HSE06 on r2SCAN geometries predicts that an O atom (neighbours Ga at 1.84 Å (which has 4 O), Zn at 1.97 Å (4 O), In at 2.08 Å (3 O); 2.93 Å from the defect) at an O vacancy holding one H (charge -1; as H on metal; the missing O was bonded to 1 In and 3 Zn; nearest metals In at 1.6 Å, In at 1.8 Å, Zn at 2.0 Å, Zn at 3.6 Å and In at 3.9 Å) in amorphous InGaZnO4 generated with a cooling rate of 270 K/ps (remark: such values missed their lab check; a learned potential made the glass; metals trap two of the electrons, and in HSE06 such forms are almost never as stable as charge +1; includes a lasting rearrangement of the glass) has a ¹⁷O quadrupole coupling constant (C_Q) of 5.24 MHz and an electric-field-gradient (EFG) asymmetry η of 0.52.